{"compound": "wurtzite-type GaN with iron substituted on 8.33% of the cation sites", "system": "zero pressure, one Ga44Fe4N48 SQS", "method": "DFT-PBEsol", "remark": "not checked against measurements; the gap is narrow, which makes responses unsure", "static dielectric constant perpendicular to c at fixed strain": 10.90, "static k value along c at fixed strain": 12.11}
{"compound": "wurtzite AlN with Sc on 8.33% of the cation sites", "system": "(0001) film at +3% biaxial strain, one quasi-random Al44Sc4N48 cell", "method": "r2SCAN+rVV10", "remark": "not checked against measurements", "static dielectric constant perpendicular to c at fixed strain": 8.73, "static k value along c at fixed strain": 11.01}
{"compound": "wurtzite-type GaN with boron substituted on 4.17% of the cation sites", "system": "(0001) film, equibiaxial strain 0%, one SQS realization, cell contents Ga46B2N48", "method": "DFT-r2SCAN", "remark": "not checked against measurements", "static dielectric constant perpendicular to c at fixed strain": 9.74, "static k value along c at fixed strain": 10.73}
{"compound": "wurtzite AlN with Y on 16.7% of the cation sites, with the dopants filling adjacent basal planes in turn", "system": "stress-free, Al40Y8N48 cell", "method": "DFT-PBEsol", "static dielectric constant perpendicular to c at fixed strain": 10.14, "static k value along c at fixed strain": 10.82}
{"compound": "wurtzite AlN with Be on 16.7% of the cation sites and Ge on 16.7% of the cation sites", "system": "stress-free, one quasi-random Al32Be8Ge8N48 cell", "method": "DFT-r2SCAN", "static dielectric constant perpendicular to c at fixed strain": 8.78, "static k value along c at fixed strain": 10.05}
{"compound": "wurtzite-type Al0.67Sc0.33N with gallium substituted on 16.7% of the cation sites", "system": "(0001) film, equibiaxial strain +3%, one SQS realization, cell contents Al24Sc16Ga8N48", "method": "DFT-r2SCAN", "remark": "not checked against measurements", "static dielectric constant perpendicular to c at fixed strain": 10.38, "static k value along c at fixed strain": 16.07}
{"compound": "layer-ordered wurtzite AlN with B on 25% of cation sites, filling one basal plane after the next adjacent one", "system": "Al36B12N48 supercell, cell shape and volume relaxed to zero stress", "method": "r2SCAN+rVV10", "static dielectric constant perpendicular to c at fixed strain": 8.00, "static k value along c at fixed strain": 8.94}
{"compound": "wurtzite-type ZnO with calcium substituted on 25% of the cation sites", "system": "(0001) film, equibiaxial strain 0%, one SQS realization, cell contents Zn36Ca12O48", "method": "r2SCAN+rVV10", "remark": "not checked against measurements", "static dielectric constant perpendicular to c at fixed strain": 8.33, "static k value along c at fixed strain": 10.34}
{"compound": "wurtzite Al0.75Sc0.25N with Ca on 2.08% of the cation sites and Si on 2.08% of the cation sites", "system": "stress-free, one quasi-random Al34Sc12SiCaN48 cell", "method": "DFT-r2SCAN", "static dielectric constant perpendicular to c at fixed strain": 9.22, "static k value along c at fixed strain": 12.06}
{"compound": "wurtzite ZnO with Be on 25% of the cation sites", "system": "(0001) film at +2% biaxial strain, one quasi-random Zn36Be12O48 cell", "method": "r2SCAN+rVV10", "remark": "not checked against measurements", "static dielectric constant perpendicular to c at fixed strain": 9.20, "static k value along c at fixed strain": 10.06}
{"compound": "wurtzite GaN with Sc on 8.33% of the cation sites", "system": "(0001) film at -3% biaxial strain, one quasi-random Ga44Sc4N48 cell", "method": "DFT-PBEsol", "remark": "not checked against measurements", "static dielectric constant perpendicular to c at fixed strain": 9.78, "static k value along c at fixed strain": 11.15}
{"compound": "wurtzite GaN with 8.33% Ca and 8.33% Hf on the cation sublattice", "system": "(0001) film, equibiaxial strain -2%, one SQS realization, cell contents Ga40Ca4Hf4N48", "method": "r2SCAN+rVV10", "remark": "not checked against measurements", "static dielectric constant perpendicular to c at fixed strain": 9.88, "static k value along c at fixed strain": 11.83}
{"compound": "wurtzite-type GaN with lanthanum substituted on 4.17% of the cation sites", "system": "zero pressure, one Ga46La2N48 SQS", "method": "DFT-r2SCAN", "remark": "not checked against measurements", "static dielectric constant perpendicular to c at fixed strain": 10.41, "static k value along c at fixed strain": 11.55}
{"compound": "wurtzite GaN with 8.33% Li and 16.7% Hf on the cation sublattice", "system": "zero pressure, one Ga36Hf8Li4N48 SQS", "method": "DFT-PBEsol", "remark": "not checked against measurements", "static dielectric constant perpendicular to c at fixed strain": 11.04, "static k value along c at fixed strain": 13.08}
{"compound": "wurtzite-structure ZnO with 8.33% cation-site occupancy by aluminum and 4.17% charge-compensating metal-site vacancies", "system": "zero pressure, one Zn42Al4O48 SQS", "method": "DFT-r2SCAN", "remark": "not checked against measurements", "static dielectric constant perpendicular to c at fixed strain": 8.50, "static k value along c at fixed strain": 9.57}
{"compound": "wurtzite GaN with 16.7% Ca and 16.7% Ti on the cation sublattice", "system": "(0001) film, equibiaxial strain +2%, one SQS realization, cell contents Ga32Ca8Ti8N48", "method": "DFT (LDA)", "remark": "not checked against measurements", "static dielectric constant perpendicular to c at fixed strain": 12.68, "static k value along c at fixed strain": 14.87}
{"compound": "wurtzite-type Ga0.75Sc0.25N with lutetium substituted on 2.08% of the cation sites", "system": "zero pressure, one Ga35Sc12LuN48 SQS", "method": "DFT-PBEsol", "remark": "not checked against measurements", "static dielectric constant perpendicular to c at fixed strain": 11.05, "static k value along c at fixed strain": 13.39}
{"compound": "wurtzite GaN with 8.33% Ca and 8.33% Zr on the cation sublattice", "system": "(0001) film, equibiaxial strain 0%, one SQS realization, cell contents Ga40Ca4Zr4N48", "method": "DFT-PBEsol", "remark": "not checked against measurements", "static dielectric constant perpendicular to c at fixed strain": 11.22, "static k value along c at fixed strain": 13.45}
{"compound": "wurtzite AlN with 16.7% Zn and 16.7% Ge on the cation sublattice", "system": "zero pressure, one Al32Zn8Ge8N48 SQS", "method": "DFT-HSE06", "static dielectric constant perpendicular to c at fixed strain": 8.57, "static k value along c at fixed strain": 9.72}
{"compound": "wurtzite-type Al0.67Sc0.33N with gallium substituted on 33.3% of the cation sites", "system": "zero pressure, one Sc16Al16Ga16N48 SQS", "method": "DFT-r2SCAN", "static dielectric constant perpendicular to c at fixed strain": 10.08, "static k value along c at fixed strain": 12.94}
{"compound": "wurtzite-type Al0.67Sc0.33N substituted with beryllium on 6.25% of the cation sites and compensating nitrogen vacancies on 2.08% of the nitrogen sites", "system": "zero pressure, one Al29Sc16Be3N47 SQS", "method": "r2SCAN+rVV10", "static dielectric constant perpendicular to c at fixed strain": 10.08, "static k value along c at fixed strain": 13.21}
{"compound": "wurtzite AlN with 16.7% Mg and 8.33% Ta on the cation sublattice", "system": "zero pressure, one Al36Mg8Ta4N48 SQS", "method": "DFT-PBEsol", "static dielectric constant perpendicular to c at fixed strain": 9.06, "static k value along c at fixed strain": 11.14}
{"compound": "wurtzite AlN in which Be replaces 2.08% of the cations and O replaces 2.08% of the anions", "system": "zero pressure, one Al47BeN47O SQS", "method": "DFT-PBEsol", "static dielectric constant perpendicular to c at fixed strain": 8.28, "static k value along c at fixed strain": 9.78}
{"compound": "wurtzite GaN with 4.17% Li and 8.33% Si on the cation sublattice", "system": "zero pressure, one Ga42Si4Li2N48 SQS", "method": "DFT-r2SCAN", "remark": "not checked against measurements", "static dielectric constant perpendicular to c at fixed strain": 9.65, "static k value along c at fixed strain": 10.63}
{"compound": "wurtzite AlN with 16.7% Zn and 16.7% Zr on the cation sublattice", "system": "(0001) film, equibiaxial strain -2%, one SQS realization, cell contents Al32Zn8Zr8N48", "method": "DFT-r2SCAN", "remark": "not checked against measurements", "static dielectric constant perpendicular to c at fixed strain": 9.94, "static k value along c at fixed strain": 13.03}
{"compound": "wurtzite AlN with 8.33% Mg and 8.33% Si on the cation sublattice", "system": "(0001) film, equibiaxial strain +3%, one SQS realization, cell contents Al40Mg4Si4N48", "method": "r2SCAN+rVV10", "remark": "not checked against measurements", "static dielectric constant perpendicular to c at fixed strain": 8.59, "static k value along c at fixed strain": 9.95}
{"compound": "wurtzite AlN doped with 8.33% Y on the cation sites, with the dopants aligned in continuous columns along the c axis", "system": "Al44Y4N48 supercell, cell shape and volume relaxed to zero stress", "method": "r2SCAN+rVV10", "static dielectric constant perpendicular to c at fixed strain": 8.55, "static k value along c at fixed strain": 9.88}
{"compound": "wurtzite Al0.67Sc0.33N with 8.33% Mg and 8.33% Ti on the cation sublattice", "system": "zero pressure, one Al24Sc16Ti4Mg4N48 SQS", "method": "DFT-r2SCAN", "static dielectric constant perpendicular to c at fixed strain": 10.16, "static k value along c at fixed strain": 15.38}
{"compound": "wurtzite-type GaN with scandium substituted on 50% of the cation sites", "system": "(0001) film, equibiaxial strain 0%, one SQS realization, cell contents Ga24Sc24N48", "method": "DFT (LDA)", "remark": "not checked against measurements", "static dielectric constant perpendicular to c at fixed strain": 11.50, "static k value along c at fixed strain": 16.61}
{"compound": "wurtzite AlN with Mg on 16.7% of the cation sites and Ti on 16.7% of the cation sites", "system": "(0001) film at -2% biaxial strain, one quasi-random Al32Mg8Ti8N48 cell", "method": "DFT-r2SCAN", "remark": "not checked against measurements", "static dielectric constant perpendicular to c at fixed strain": 9.10, "static k value along c at fixed strain": 10.92}
{"compound": "wurtzite-type GaN with indium substituted on 41.7% of the cation sites", "system": "zero pressure, one Ga28In20N48 SQS", "method": "DFT-PBEsol", "remark": "not checked against measurements", "static dielectric constant perpendicular to c at fixed strain": 12.02, "static k value along c at fixed strain": 13.27}
{"compound": "wurtzite AlN with 16.7% Be and 16.7% Hf on the cation sublattice", "system": "zero pressure, one Al32Be8Hf8N48 SQS", "method": "r2SCAN+rVV10", "static dielectric constant perpendicular to c at fixed strain": 10.21, "static k value along c at fixed strain": 14.96}